Computed values

[Au(C5H7O2)(H2O)] dissolved in water, linear, singlet, ligand bound by 1 C; ligand, in any protonation state: acetylacetonate by B3LYP-D4/C-PCM with 12 explicit outer waters → mean gold–ligand carbon bond length 2.100 Å, average gold–water bond length 2.118 Å, no. of H-bonds donated to outer H₂O 2, number of hydrogen bonds accepted from outer-sphere water molecules 5